Computed values

Formula & Space group & System & Theory & Remark & Result \\
\hline
tetragonal CaRuBN & P4/nmm, No. 129 & (100) face, 3.6 Å film & v2-sregTM & - & density of states within about 0.2 eV of the Fermi level 1.184 states/eV per atom \\
monoclinic ordered CaSn$_{0.5}$Si$_{0.5}$O$_{3}$ & C2/m, No. 12 & - & WC & doubtful: the cell and its end members may not have kept one structure & energy of mixing from CaSnO3 and CaSiO3 in the Cmcm structure 46.96 meV/atom \\
orthorhombic Rb$_{2}$AgNbS$_{4}$ & Fddd, No. 70 & (010) face, 6.8 Å film & HSE06 & - & electron affinity 2.33 eV \\
La4CoTe2 & I4/mmm & (100) surface, 4.8 Å film & PBEsol+DMFT & - & largest lasting moment of a d shell in the paramagnet 0.072 μB; largest instantaneous moment of a d shell 1.415 μB; mass enhancement of the quasiparticles 1.022 \\
rhombohedral Y$_{3}$ScO$_{6}$ & R$\bar{3}$, No. 148 & lanthanum incorporated on the scandium sublattice (La$_\text{Sc}$) (site 2 of 2), 1 in 4 & vdW-DF2 & - & calculated widest gap near the Fermi level 4.408 eV; calculated gap between filled and empty levels 4.408 eV \\
monoclinic Li$_{2}$NbO$_{3}$ & C2/m, No. 12 & - & HSE12+SOC & - & calculated band gap 2.07 eV \\
orthorhombic LaCu$_{10}$In & Pmmm, No. 47 & platinum incorporated on the copper sublattice (Pt$_\text{Cu}$) (site 3 of 5), 1 in 20 & HSE06 & - & density of states within about 0.4 eV of the Fermi level 0.327 states/eV per atom \\
monoclinic Fe$_{2}$Au$_{4}$Pd$_{3}$ & C2/m, No. 12 & - & r2SCAN+rVV10 & - & formation energy -0.07 eV per atom \\
monoclinic Ba$_{2}$SiO$_{2}$S$_{2}$ & P2$_{1}$/m, No. 11 & (010) face, 12.1 Å film & r2SCAN+D4 & - & ionization energy 5.62 eV \\
trigonal ZnBi$_{2}$O$_{6}$ & P$\bar{3}$1m, No. 162 & neutral antisite zinc on the bismuth sublattice (Zn$_\text{Bi}$), 27-atom cell, from the pure elements & r2SCAN & - & formation energy 3.51 eV \\
orthorhombic La$_{2}$ScIr$_{4}$Sb$_{3}$ & C222, No. 21 & silver incorporated on the iridium sublattice (Ag$_\text{Ir}$) (site 1 of 3), 1 in 12 & optB86b-vdW & - & density of states within about 0.4 eV of the Fermi level 0.644 states/eV per atom \\
YScAgCu & P4mm & Cd substituting for Cu, 1 in 8 & r2SCAN & - & density of states within about 0.4 eV of the Fermi level 0.732 states/eV per atom \\
NbMo3 & Fm-3m & (110) surface, 11.2 Å film & r2SCAN & - & surface energy 2.94 J/m² \\
Mo3VSe7Te & P3m1 & - & TM & - & density of states within about 0.4 eV of the Fermi level 0.193 states/eV per atom; spin polarisation near the Fermi level -21.92 %; largest spin moment on one atom 0.915 μB \\
monoclinic Ca$_{4}$IrPt & C2/c, No. 15 & (001) face, 5.2 Å film & r2SCAN & - & surface energy 0.53 J/m² \\
orthorhombic Ba$_{2}$CuO$_{3}$ & Immm, No. 71 & - & PBEsol+DMFT & - & largest lasting moment of a d shell in the paramagnet 0.054 μB; largest instantaneous moment of a d shell 0.688 μB \\